Computed values

hybrid DFT (HSE06) run on InGa3N3As (space group Cm, #8), +3% biaxial strain parallel to (010) finished: density of states within about 0.2 eV of the Fermi level = 0.059 states/eV per atom, energy relative to the unstrained cell = 22.10 meV/atom, mean in-plane stress, positive in tension = 7.574 GPa
HSEsol run on B20 nickel monosilicide (remark: doubtful: the average over energy may be far from the value at the Fermi level itself, and can even change the other way) finished: density of states within about 0.2 eV of the Fermi level = 0.242 states/eV per atom
WC run on Ca3Zn2Ga (space group P4/mmm, #123), (100) plane strained biaxially by +1%, remaining dimensions unchanged finished: density of states within about 0.2 eV of the Fermi level = 0.518 states/eV per atom, energy relative to the unstrained cell = 1.346 meV/atom, mean in-plane stress, positive in tension = 0.928 GPa
DFT (PBEsol) run on AgCuBi (space group I4mm) finished: density of states within about 0.2 eV of the Fermi level = 0.286 states/eV per atom, mean Fermi velocity = 10.78 10⁵ m/s
SOGGA run on SnPAsO6 (space group P312, #149), with the lattice vectors of SnVAsO6 finished: density of states within about 0.2 eV of the Fermi level = 0.066 states/eV per atom
r2SCAN+SOC run on LuAg2Al (space group Fm-3m, #225) finished: density of states within about 0.2 eV of the Fermi level = 0.331 states/eV per atom, mean Fermi velocity = 7.383 10⁵ m/s
DFT (r2SCAN) run on TaNi2Si2 (space group I4/mmm, #139), pressurized to 10 GPa finished: density of states within about 0.2 eV of the Fermi level = 0.454 states/eV per atom
DFT (LDA) run on Rh2ZnIn (space group P4/mmm, #123) finished: density of states within about 0.2 eV of the Fermi level = 0.314 states/eV per atom, mean Fermi velocity = 6.186 10⁵ m/s
MS-B86bl run on YAuInAl4 (space group P4/mmm, #123) finished: density of states within about 0.2 eV of the Fermi level = 0.320 states/eV per atom
r2SCAN+D3(BJ)-ATM run on MgNbPt2 (space group P4/mmm, #123) finished: density of states within about 0.2 eV of the Fermi level = 0.366 states/eV per atom, mean Fermi velocity = 6.275 10⁵ m/s
DFT (LDA) run on AgYAl (space group P63/mmc, #194), with the lattice vectors of MgYAl finished: density of states within about 0.2 eV of the Fermi level = 0.659 states/eV per atom
DFT (r2SCAN) run on ordered Ir3Si0.5Ge0.5 (space group I-42m, #121), +2.25% uniaxial deformation along [001] finished: density of states within about 0.2 eV of the Fermi level = 0.539 states/eV per atom, energy relative to the unstrained cell = 7.957 meV/atom, uniaxial stress, positive in tension = 8.040 GPa
BEEF-vdW run on Sr3InO (space group Pm-3m, #221) finished: density of states within about 0.2 eV of the Fermi level = 0.891 states/eV per atom
hybrid DFT (HSE06) run on TiIr (space group Pnma) finished: density of states within about 0.2 eV of the Fermi level = 0.704 states/eV per atom
BEEF-vdW run on SnSeTe (space group P-3m1, #164), with the lattice vectors of TiSeTe finished: density of states within about 0.2 eV of the Fermi level = 0.443 states/eV per atom
DFT (r2SCAN) run on ZnCP2 (space group R-3m, #166) finished: density of states within about 0.2 eV of the Fermi level = 0.357 states/eV per atom, mean Fermi velocity = 7.019 10⁵ m/s
DFT (PBEsol) run on W2MoSi (space group P42/mmc) finished: density of states within about 0.2 eV of the Fermi level = 0.449 states/eV per atom, shear modulus (Hill average) = 145.6 GPa, Young's modulus (Hill average) = 373.7 GPa, elastic constant C11 = 545.0 GPa, elastic constant C12 = 153.5 GPa, elastic constant C13 = 162.6 GPa
optB86b-vdW+SOC run on ZrIrCoAl (space group F-43m) finished: density of states within about 0.2 eV of the Fermi level = 0.382 states/eV per atom, largest spin moment on one atom = 0.943 μB, largest orbital moment on one atom, in size = 0.016 μB
DFT (PBEsol) run on La2Y2Ge2O (space group I4/mmm, #139), with the lattice vectors of La2Y2Sn2O (remark: doubtful: the average over energy may be far from the value at the Fermi level itself, and can even change the other way) finished: density of states within about 0.2 eV of the Fermi level = 1.087 states/eV per atom
r2SCAN+SOC run on BeHgGe2As4 (space group I-42m, #121) finished: density of states within about 0.2 eV of the Fermi level = 0.041 states/eV per atom
PBEsol+SOC run on Ag2CuRu (space group P4mm, #99) finished: density of states within about 0.2 eV of the Fermi level = 0.962 states/eV per atom, mean Fermi velocity = 3.337 10⁵ m/s
TASK run on CuZnBi (space group F-43m, #216), with the lattice vectors of CuSnBi finished: density of states within about 0.2 eV of the Fermi level = 0.339 states/eV per atom, mean Fermi velocity = 9.880 10⁵ m/s
optPBE-vdW run on NdPdGa6 (space group P4/mmm, #123) finished: density of states within about 0.2 eV of the Fermi level = 1.051 states/eV per atom, spin polarisation near the Fermi level = 67.38 %, largest spin moment on one atom = 3.204 μB
r2SCAN-L run on CuAuAgIn (space group I-4m2), on the lattice of PdAuAgIn finished: density of states within about 0.2 eV of the Fermi level = 0.296 states/eV per atom, mean Fermi velocity = 12.57 10⁵ m/s
hybrid DFT (HSE06) run on Mg2NbIn (space group P4/mmm, #123) finished: density of states within about 0.2 eV of the Fermi level = 0.293 states/eV per atom, mean Fermi velocity = 5.035 10⁵ m/s, shear modulus (Hill average) = 59.97 GPa, Young's modulus (Hill average) = 145.5 GPa, elastic constant C11 = 152.6 GPa, elastic constant C12 = 67.53 GPa
DFT (LDA) run on Hf2SiAs3 (space group P-4m2) finished: density of states within about 0.2 eV of the Fermi level = 0.309 states/eV per atom
DFT (r2SCAN) run on Y2Fe2Ga (space group Immm, #71) finished: density of states within about 0.2 eV of the Fermi level = 0.793 states/eV per atom, spin polarisation near the Fermi level = -23.91 %, largest spin moment on one atom = 2.471 μB
SG4 run on HgCu4 (space group I4/m), +2% uniaxial strain along [110], other dimensions held finished: density of states within about 0.2 eV of the Fermi level = 0.289 states/eV per atom, energy relative to the unstrained cell = 2.406 meV/atom, uniaxial stress, positive in tension = 3.394 GPa
DFT (r2SCAN) run on V5Al (space group Cmmm) finished: density of states within about 0.2 eV of the Fermi level = 0.891 states/eV per atom
DFT (PBEsol) run on Cu2SnTe3 (space group Imm2, #44), (010) plane strained biaxially by +3%, remaining dimensions unchanged finished: density of states within about 0.2 eV of the Fermi level = 0.189 states/eV per atom, energy relative to the unstrained cell = 18.43 meV/atom, mean in-plane stress, positive in tension = 3.258 GPa
hybrid DFT (HSE06) run on rock-salt indium monoselenide (space group Fm-3m, #225), +1% uniaxial deformation along [001] finished: density of states within about 0.2 eV of the Fermi level = 0.440 states/eV per atom, mean Fermi velocity = 9.200 10⁵ m/s, energy relative to the unstrained cell = 0.512 meV/atom, uniaxial stress, positive in tension = 0.462 GPa
BLYP run on CdPtSn2O6 (space group Cmmm), +0.75% uniaxial strain along [001] finished: density of states within about 0.2 eV of the Fermi level = 0.104 states/eV per atom, energy relative to the unstrained cell = 0.412 meV/atom, uniaxial stress, positive in tension = 1.242 GPa